rhombohedral ordered IrPTe0.75S0.25 (R3, rhombohedral), -1.5% biaxial strain in the (0001) plane
functional: MACE-MPA-0 (machine-learned potential)
lowest zone-centre optic mode frequency (negative when imaginary): 100.6 cm^-1

Sr2OI2 (Ibam)
functional: DFT (r2SCAN)
calculated energy gap: 3.81 eV

orthorhombic LiMgInO3 (Imm2, orthorhombic)
functional: DFT-LDA
remark: doubtful
direction-averaged hole mass mh (harmonic mean): 1.134 m_0

pyrite-type SiO2 (Pa-3)
functional: r²SCAN+D4
lowest zone-centre optic mode frequency (negative when imaginary): 347.0 cm^-1
mean electronic dielectric constant ε∞: 3.724
polarization-averaged long-wavelength refractive index: 1.930
double refraction (ne − no): 0.000
lab value: SiO2 (amorphous): electronic permittivity = 2.1; SiO2 (quartz (amethyst), P3121): size of the birefringence = 0.009 (single crystal); SiO2 (quartz, P3121): refractive index = 1.54 (natural)

trigonal GeSi6C (P3m1, trigonal)
functional: DFT (r2SCAN)
remark: without LO-TO splitting
ω_max(Γ): 720 cm^-1

tetragonal LaPtGe2Si (I4mm, tetragonal)
functional: DFT (r2SCAN)
lowest zone-centre optic mode frequency (negative when imaginary): 88.37 cm^-1

K2MgCdAs2 (P-4m2)
functional: BEEF-vdW
bulk modulus K: 27 GPa

tetragonal Ti2Ge (P4/nmm, tetragonal)
functional: MACE-MPA-0 (machine-learned potential)
average volume per atom: 16.0 Å³/atom

MgCd7S8 (P3m1)
functional: rSCAN
remark: doubtful: it includes the strain energy of another functional's geometry
enthalpy of formation: -0.90 eV/atom

tetragonal TaNi (P4/nmm, tetragonal)
functional: PET-OMat-S (machine-learned potential)
shear modulus (VRH average): 69.39 GPa
Young's modulus (Voigt–Reuss–Hill average): 186.9 GPa
second-order elastic constant C11: 260.0 GPa
second-order elastic constant C12: 218.7 GPa
second-order elastic constant C13: 138.7 GPa
second-order elastic constant C33: 322.6 GPa

monoclinic Ba4RhAsBr2 (P2/m, monoclinic)
functional: DFT (PBEsol)
average electron effective mass: 0.44 m_0

rhombohedral MgMn2Zn4O7 (R3m, rhombohedral), on the lattice of MgCd2Zn4O7
functional: hybrid DFT (HSE06)
largest local spin magnetic moment μ_spin: 4.288 Bohr magnetons

CuCo2Ni2 (C2/m)
functional: HSEsol
remark: doubtful: the cell isn't fully relaxed
electronic DOS in a window of about ±0.4 eV centered on the Fermi energy: 0.538 states/eV per atom
spin polarisation near the Fermi level: -62.39 %
largest local spin magnetic moment μ_spin: 2.101 Bohr magnetons

ScPtAl (P-62m)
functional: hybrid DFT (HSE06)
average volume per atom: 17.4 Å³/atom

AlVW (P3m1)
functional: WC
calculated energy gap: 0.00 eV

hexagonal AgCuV2O4 (P-6m2, hexagonal)
functional: HSE03
remark: doubtful: it relaxed to a cell whose proportions differ from the given one's by over 8%
magnetic moment: 0.50 μB/atom